Simulation summary

According to BEEF-vdW, FeAl (Pm-3m) (remark: in its own antiferromagnetic order) has a net magnetic moment of 0.00 μB per atom.